Simulation summary

PBEsol predicts that Ir3LaGe2 (P6/mmm) has a N(E) within ~0.4 eV of E_F of 0.340 states/eV per atom.